Calculated properties

With r2SCAN+rVV10, we obtain for AgIn3Sb2Te2 (space group P-4m2, tetragonal) (treated as non-magnetic) a density of 5.79 g/cm³ and a cohesive energy of 2.97 eV/atom.